Computed values

We ran r2SCAN on MgSi2O5 (space group Ima2, #46) and found that its ρ_calc is 2.76 g/cm³ and its cohesion energy is 6.16 eV per atom. We ran r2SCANh on ZnBe5Sr3As6 (space group P31m, #157) and found that its heat of formation is -0.8 eV per atom. When Cr2GeC MAX phase (space group P63/mmc) is calculated with PBEsol (remark: the magnetic order is undecided), the net magnetization is 0.0 μ_B/atom. When CoLuTlTeO7 (space group Imma, #74) is calculated with r2SCAN+U, the maximum local magnetic moment is 2.62 μ_B, the spontaneous magnetization is 0.00 T and the energy gain of the FM state over the most stable alternative spin configuration is -10.2 meV per magnetic atom. We ran r2SCAN on the (010) surface of Co5Ni3Pt7 (space group Cmmm) (remark: on (010), next to Pt) and found that its DFT-r2SCAN reaction barrier for H2O dissociation starting from the free molecule and clean surface is 0.94 eV, its r²SCAN barrier height ΔE‡ for dissociating adsorbed H2O is 1.23 eV, its H2O dissociation TS energy (r2SCAN) is 0.94 eV and its adsorption energy ΔE_ads of H2O dissociated into neighboring fragments, calculated with r2SCAN is 0.36 eV. When Ca2Li3PN4 (space group P21, #4) is calculated with r2SCAN, the net magnetization is 0.0 μ_B/atom. When NbGaO4 (space group C2/m, #12) is calculated with r2SCAN, the heat of formation is -2.6 eV per atom. We ran derived from a search for surface states (r2SCAN+rVV10) on In3PS3 (space group Pmn21, #31) (remark: may differ on a face or cut of like energy) and found that its surface-to-bulk band gap ratio (semilocal DFT) is 100 %. When Ca2As2O7 (space group C2, #5) is calculated with r2SCAN+rVV10, the Wulff shape flatness is 1.03. We ran r2SCAN on Ag3Au5In (space group C2/m) and found that its calculated bandgap is 0.0 eV. We ran r2SCAN on AlMnW8 (space group P4/m, #83) and found that its ρ_calc is 16.53 g/cm³, its signed distance to the hull of all other phases (positive above) is 157 meV per atom, its cohesion energy is 6.96 eV per atom and its density of states at the Fermi level is 0.68 per eV per atom. We ran HSE06 on Mg17Rb2Te18 (space group P-4m2, #115) and found that its calculated bandgap is 2.6 eV. When Cu3Ba4O7 (space group I-43m, #217) is calculated with r2SCAN+U, the ρ_calc is 6.15 g/cm³ and the signed distance to the hull of all other phases (positive above) is 88 meV per atom. We ran HSE06 on orthorhombic Cu3AsS4 and found that its calculated bandgap is 0.9 eV. In the lab, it shows a band gap of 1.28 eV (enargite). When Cd2Mg2Ba4SbAs3F4 (space group Cmm2, #35) is calculated with HSE06, the calculated bandgap is 1.9 eV. We ran r2SCAN+rVV10 on PtSc6Cl10 (space group P-1) (no spin) and found that its heat of formation is -2.2 eV per atom.